First-principles data

[r²SCAN+rVV10] BaMg₂As₂(0001) with an AuZn(111) overlayer: d_min (film–substrate) = 2.56 angstrom, interface dipole = 1.12 eV